| compound | symmetry | theory | volume [Å^3/atom] |
|---|---|---|---|
| HfMnRhNi | No. 216 | revTPSS | 14.6 |
| MgLa2HfO6 | No. 148 | LDA | 12.5 |